Task: estimate the HSE06 on r2SCAN geometries result for an O atom (bonded to 2 In, 1 Ga and 1 Zn; 3.48 Å from the defect) at an O vacancy holding one H (charge +1; as H on metal; the missing O was bonded to 3 In and 1 Ga; nearest metals Ga at 1.9 Å, In at 2.3 Å, In at 2.4 Å, In at 2.5 Å and In at 3.0 Å) in reduced-density amorphous InGaZnO$_{4}$ (ρ = 5.53 g cm⁻³) (remark: such values missed their lab check; a learned potential made the glass).
Answer: ¹⁷O quadrupolar coupling constant C_Q 2.92 MHz